Computed values

tetragonal barium ruthenium phosphide (BaRu₂P₂) (I4/mmm, tetragonal) / DFT (r2SCAN) / absorption of a small sphere in water (400 to 700 nm): 17 μm²/μm³ / absorption of a small sphere in water (700 to 1350 nm): 5.3 μm²/μm³
tetragonal Sr₂Au₄GaSn₃ intermetallic (P4̄m2, tetragonal) / DFT (r2SCAN) / absorption of a small sphere in water (400 to 700 nm): 23 μm²/μm³ / absorption of a small sphere in water (700 to 1350 nm): 5.8 μm²/μm³
monoclinic yttrium tungsten molybdenum carbide (Y₂WMoC₃) (Cm, monoclinic) / DFT (r2SCAN) / absorption of a small sphere in water (400 to 700 nm): 15 μm²/μm³ / absorption of a small sphere in water (700 to 1350 nm): 6.4 μm²/μm³
trigonal Ca₃Au₄Zn₂In₂ intermetallic (P3̄m1, trigonal) / DFT (r2SCAN) / absorption of a small sphere in water (400 to 700 nm): 18 μm²/μm³ / absorption of a small sphere in water (700 to 1350 nm): 6.1 μm²/μm³
orthorhombic BaSrIn₄ intermetallic (Imm2, orthorhombic) / DFT (r2SCAN) / absorption of a small sphere in water (400 to 700 nm): 12 μm²/μm³ / absorption of a small sphere in water (700 to 1350 nm): 3.7 μm²/μm³
MoCrRuPt (Pmmm) / DFT (r2SCAN) / absorption of a small sphere in water (400 to 700 nm): 7.6 μm²/μm³ / absorption of a small sphere in water (700 to 1350 nm): 3.1 μm²/μm³
tetragonal AgAu₄ intermetallic (I4/m, tetragonal) / DFT (r2SCAN) / absorption of a small sphere in water (400 to 700 nm): 34 μm²/μm³ / absorption of a small sphere in water (700 to 1350 nm): 0.83 μm²/μm³
cubic ScCo₄Zn intermetallic (F4̄3m, cubic) / DFT (r2SCAN) / absorption of a small sphere in water (400 to 700 nm): 17 μm²/μm³ / absorption of a small sphere in water (700 to 1350 nm): 4.0 μm²/μm³
Co3PtAl4 (P4/mmm) / DFT (r2SCAN) / absorption of a small sphere in water (400 to 700 nm): 19 μm²/μm³ / absorption of a small sphere in water (700 to 1350 nm): 7.8 μm²/μm³
Y3ScNi8 (R3m) / DFT (r2SCAN) / absorption of a small sphere in water (400 to 700 nm): 16 μm²/μm³ / absorption of a small sphere in water (700 to 1350 nm): 3.9 μm²/μm³
hexagonal MgAu₂Al intermetallic (P6₃/mmc, hexagonal) / DFT (r2SCAN) / absorption of a small sphere in water (400 to 700 nm): 18 μm²/μm³ / absorption of a small sphere in water (700 to 1350 nm): 5.7 μm²/μm³
rhombohedral MgAgIn₂ intermetallic (R3̄m, rhombohedral) / DFT (r2SCAN) / absorption of a small sphere in water (400 to 700 nm): 7.3 μm²/μm³ / absorption of a small sphere in water (700 to 1350 nm): 2.0 μm²/μm³
orthorhombic Fe₃Ni₅ intermetallic (Cmmm, orthorhombic) / DFT (r2SCAN) / absorption of a small sphere in water (400 to 700 nm): 13 μm²/μm³ / absorption of a small sphere in water (700 to 1350 nm): 4.4 μm²/μm³
rhombohedral Sr₂Pt₆SiAs (R3̄m, rhombohedral) / DFT (r2SCAN) / absorption of a small sphere in water (400 to 700 nm): 18 μm²/μm³ / absorption of a small sphere in water (700 to 1350 nm): 6.6 μm²/μm³
Nb5Ga2As (I4/mcm) / DFT (r2SCAN) / absorption of a small sphere in water (400 to 700 nm): 12 μm²/μm³ / absorption of a small sphere in water (700 to 1350 nm): 4.6 μm²/μm³
monoclinic Ca₃Zn₄Al₂ intermetallic (C2/m, monoclinic) / DFT (r2SCAN) / absorption of a small sphere in water (400 to 700 nm): 25 μm²/μm³ / absorption of a small sphere in water (700 to 1350 nm): 4.9 μm²/μm³
orthorhombic ScZrCu₆ intermetallic (Pmm2, orthorhombic) / DFT (r2SCAN) / absorption of a small sphere in water (400 to 700 nm): 18 μm²/μm³ / absorption of a small sphere in water (700 to 1350 nm): 5.8 μm²/μm³
TiTaMoGa (P4mm) / DFT (r2SCAN) / absorption of a small sphere in water (400 to 700 nm): 8.8 μm²/μm³ / absorption of a small sphere in water (700 to 1350 nm): 3.4 μm²/μm³
orthorhombic CaMg₆Ni₆ intermetallic (Immm, orthorhombic) / DFT (r2SCAN) / absorption of a small sphere in water (400 to 700 nm): 19 μm²/μm³ / absorption of a small sphere in water (700 to 1350 nm): 5.4 μm²/μm³
hexagonal Co₂AsTe (P6̄m2, hexagonal) / DFT (r2SCAN) / absorption of a small sphere in water (400 to 700 nm): 22 μm²/μm³ / absorption of a small sphere in water (700 to 1350 nm): 5.5 μm²/μm³
orthorhombic lithium samarium germanide (Li₈Sm₇Ge₁₀) (Cmmm, orthorhombic) / DFT (r2SCAN) / absorption of a small sphere in water (400 to 700 nm): 13 μm²/μm³ / absorption of a small sphere in water (700 to 1350 nm): 6.0 μm²/μm³
Fe7Ir (P4/mmm) / DFT (r2SCAN) / absorption of a small sphere in water (400 to 700 nm): 14 μm²/μm³ / absorption of a small sphere in water (700 to 1350 nm): 4.9 μm²/μm³
tetragonal Pd₅Pt₄Au intermetallic (P4/mmm, tetragonal) / DFT (r2SCAN) / absorption of a small sphere in water (400 to 700 nm): 13 μm²/μm³ / absorption of a small sphere in water (700 to 1350 nm): 2.4 μm²/μm³
tetragonal Ba₂La₄As₃O₂ (I4/mmm, tetragonal) / r2SCAN+rVV10 / absorption of a small sphere in water (400 to 700 nm): 9.9 μm²/μm³ / absorption of a small sphere in water (700 to 1350 nm): 13 μm²/μm³